La3Pt6CuAu2 (space group C2/m); PBEsol; average nearest-neighbor distance around Au (CN = 12) 2.981 Å; average nearest-neighbor distance around Cu (CN = 12) 2.952 Å
AgAu2Cu2 (space group C2/m); r2SCAN; average nearest-neighbor distance around Au (CN = 12) 2.793 Å; average nearest-neighbor distance around Ag (CN = 12) 2.802 Å